We ran r²SCAN+rVV10 on Mo3S3Br (R-3, No. 148) and found that its bulk elastic modulus is 61 GPa.